DFT results

When rhombohedral barium titanate (external pressure of 2.5 GPa) is calculated with DFT-PBEsol, the unit-cell parameter a is 5.603 Å, the cell parameter along the c axis is 6.875 Å, the theoretical density is 6.216 g/cm³, the mean nearest-neighbor separation is 2.069 Å, the shortest center-to-vertex distance in the Ti coordination polyhedron is 1.898 Å and the distance from Ti to its farthest first-shell neighbor is 2.071 Å. As measured, BaTiO3 (rhombohedral, R3m) at ambient pressure has a = 5.656, c = 6.951 Å (hexagonal axes). As measured, BaTiO3 (tetragonal, P4mm) at ambient pressure has a density of 5.9988 g/cm³ (single crystal, 298 K).